First-principles data

compound  space group  case  method  remark  result
tetragonal AgScRb2F6  I4/mmm  oxygen-on-fluorine substitution, site fraction 1/18  HSE12s  -  calculated maximum bandgap in the neighbourhood of the Fermi energy 3.271 eV; calculated electronic gap between occupied and empty levels 1.906 eV; M_tot per cell 1 μB; largest local magnetic moment (spin contribution) 0.518 μB
orthorhombic CoAgF4  Cmmm  zinc-on-cobalt substitution, site fraction 1/4  DFT (r2SCAN)  not the ground state  calculated maximum bandgap in the neighbourhood of the Fermi energy 0.422 eV; calculated electronic gap between occupied and empty levels 0.000 eV